Simulation summary

We ran r²SCAN+rVV10 on HgZn3Te4 in Pmn21 and found that its density ρ is 6.36 g/cm³, its ΔE vs. competing phases is 9 meV atom⁻¹ and its cohesive energy is 2.39 eV per atom.
When TiNbTe4 in Cmcm is calculated with r²SCAN+D4, the exfoliation energy is 31.7 meV/Å² and the exfoliation energy E$_{exf}$ (dispersion term omitted) is 12.1 meV/Å².
We ran DFT-r2SCAN on the (010) surface plane of Rb$_{2}$SiO$_{3}$ in #64 and found that its surface energy γ is 0.19 J m-2.
We ran DFT-r2SCAN on the (2$\bar{1}$$\bar{1}$2) surface plane of epsilon-Fe2N-type V$_{2}$C and found that its vacuum work function is 3.06 eV.